crystal  case  theory  remark  ionization energy of occupied level 10, counted from the highest, degenerate levels grouped [eV]  ionization energy of occupied level 11, counted from the highest, degenerate levels grouped [eV]  ionization energy of occupied level 12, counted from the highest, degenerate levels grouped [eV]
gaseous EtCHO  name: propanal  G0W0@ωB97X-D3(BJ)//ωB97X-D3(BJ)  not checked against measurements  22.2  25.3  32.5